compound & space group & functional & formation energy [eV atom⁻¹] \\
\hline
In2Ga4Te3SSe2 & Cm & MACE-MPA-0+D3(BJ) (machine-learned potential) & -0.38 \\